Computed values

Task: estimate the r²SCAN result for cubic V₃As (Pm3̄n) (at the lattice parameters of V₃P).
Answer: theoretical band gap 0.00 eV
Experimentally, unstrained V3As (A15, Pm-3n) has a band gap of 0 eV (a metal, no gap).

Task: estimate the r²SCAN+D3(BJ) result for trigonal TeS₂ (P3̄m1) (-1.5% equibiaxial strain in (0001)) (remark: doubtful).
Answer: strain component in the direction normal to (0001) 1.388 %

Task: estimate the GGA-PBEsol result for orthorhombic HgMg₃Te₂Se₂ (Cmm2).
Answer: longitudinal acoustic velocity (polycrystalline average) 3.514 km/s, transverse wave speed c_T in a polycrystalline solid 1.664 km/s and Debye temperature from elastic constants 179.4 K

Task: estimate the r²SCAN+D3(BJ) result for trigonal NiS₂ (P3̄m1) (remark: doubtful).
Answer: cell parameter along the c axis 4.800 angstrom

Q: What does r²SCAN+D3(BJ) give for Sc4O4I3Br (Cm)?
A: The electron effective mass is 1.75 m_e.

Q: What does r²SCAN give for tetragonal CdZn₂S₂Se (I4̄m2) (at 1 GPa)?
A: The average lattice thermal conductivity at 300 K is 11.69 W/m·K, the in-plane (⊥ c) lattice thermal conductivity at 300 K is 13.21 W/m·K and the directionally averaged lattice thermal conductivity at 300 K without isotope scattering is 12.23 W/m·K.

Task: estimate the GGA-PBEsol result for tetragonal BaPtCuGe₂ (I4̄m2).
Answer: ΔE_f -0.54 eV/atom

Task: estimate the PBEsol+D3(BJ) result for LaMg6Al2 (P4/mmm).
Answer: ΔE_f -0.12 eV/atom

Q: What does HSE give for tetragonal CaZrIr₂ (P4/mmm) (remark: doubtful)?
A: The near-Fermi-level density of states (DOS, window half-width ≈ 0.2 eV) is 0.328 states/eV per atom and the mean magnitude of the group velocity on the Fermi surface is 5.717 10⁵ m/s.

Task: estimate the GGA-PBEsol result for monoclinic ordered Ge₀.₂Si₀.₈ (C2/m).
Answer: average volume per atom 20.5 Å^3/atom

Q: What does GFN1-xTB (tight binding) give for SnSi5 (P3m1) (remark: without LO-TO splitting)?
A: The top zone-centre optical mode is 468 cm-1.

Q: What does PET-MAD-S 1.6 (machine-learned potential) give for orthorhombic LaYCuGe (Amm2)?
A: The shear modulus (VRH average) is 29.04 GPa, the VRH Young's modulus is 75.03 GPa, the VRH Poisson's ratio is 0.292, the longitudinal acoustic velocity (polycrystalline average) is 4.007 km/s, the transverse wave speed c_T in a polycrystalline solid is 2.172 km/s and the Debye temperature from elastic constants is 248.3 K.

Q: What does LDA give for monoclinic Sc₂S₃ (C2/m) (-0.75% [010] uniaxial strain)?
A: The E_strained − E_unstrained is 0.435 meV per atom and the uniaxial stress (+ tensile, − compressive) is -0.941 GPa.

Task: estimate the GGA-PBEsol result for monoclinic FrRbS₄ (C2/m).
Answer: mean shortest distance from S to any other atom 2.025 angstrom

Task: estimate the DD-RSH-CAM result for cubic N₂H₈AtCl (F4̄3m) (at 1.5 GPa).
Answer: theoretical band gap 6.15 eV

Q: What does r²SCAN give for orthorhombic Ga₃PAsSb (C222) (remark: without LO-TO splitting)?
A: The top zone-centre optical mode is 341 cm-1.

Task: estimate the MN15 result for tetragonal Ga₄Sn₂TeS (I4̄).
Answer: theoretical band gap 1.74 eV

Task: estimate the HSE result for orthorhombic YScB₄ (Immm) (remark: doubtful: it includes the strain energy of another functional's geometry).
Answer: ΔE_f -0.73 eV/atom

Task: estimate the BEEF-vdW result for NaRbZnS2 (P3m1).
Answer: ΔE_f -0.92 eV/atom

Task: estimate the GGA-PBEsol result for Cs6Au2IBr3 (C2).
Answer: one-third of the trace of the high-frequency dielectric tensor 3.070 and static refractive index n(0) averaged over directions 1.752

Task: estimate the SOGGA11 result for SbRuO3 (R3c).
Answer: theoretical band gap 0.00 eV

Task: estimate the LDA result for orthorhombic Ge₅Si₂C (Cmm2).
Answer: near-Fermi-level density of states (DOS, window half-width ≈ 0.2 eV) 0.075 states/eV per atom

Q: What does LDA give for orthorhombic SrLaAgSe₃ (Cmcm) (remark: doubtful: it includes the strain energy of another functional's geometry)?
A: The ΔE_f is -1.55 eV/atom.

Task: estimate the HSE result for cubic Ba₂AlBiO₆ (Fm3̄m).
Answer: lowest ω_opt(Γ) (< 0 if imaginary) 126.0 cm-1

Task: estimate the HSE result for B2 AuMg (+2.25% equibiaxial strain in (001)).
Answer: near-Fermi-level density of states (DOS, window half-width ≈ 0.2 eV) 0.250 states/eV per atom and mean magnitude of the group velocity on the Fermi surface 15.35 10⁵ m/s

Q: What does GGA-PBEsol give for monoclinic BaAu₂P₂ (P2₁/m) (remark: without LO-TO splitting)?
A: The top zone-centre optical mode is 273 cm-1.

Q: What does GGA-PBEsol give for CsCdP (P4/nmm)?
A: The average volume per atom is 28.6 Å^3/atom.

Q: What does r²SCAN give for trigonal NaHf₂N₃ (P3̄m1)?
A: The ΔE_f is -1.76 eV/atom.

Task: estimate the GGA-PBEsol result for trigonal Hf₂TiPt₉ (P3̄m1) (-0.75% equibiaxial strain in (0001)) (remark: without LO-TO splitting).
Answer: top zone-centre optical mode 205 cm-1

Q: What does GGA-PBEsol give for tetragonal Hf₂PtNiGe₂ (P4̄m2) (remark: doubtful: the gap is so narrow that the bands may be inverted)?
A: The electron effective mass is 0.66 m_e.

Q: What does r²SCAN give for monoclinic AlB₃N₃As (Pm)?
A: The ΔE_f is -0.60 eV/atom.

Task: estimate the r²SCAN+D3(BJ)-ATM result for Ta2W3N5 (P-6m2).
Answer: average volume per atom 10.4 Å^3/atom